Simulation summary

Within PBE, ordered Ge$_{0.25}$Si$_{0.75}$O$_{2}$ (space group P321) (P321 order with 50% unlike pairs) is found to have an energy relative to the P3 ordering of 0.031 meV atom⁻¹.